r2SCAN+SOC predicts that AgLa2P4Pd3 (space group C222, No. 21) has an electronic density of states near the Fermi level (within about 0.4 eV) of 0.323 states/eV per atom.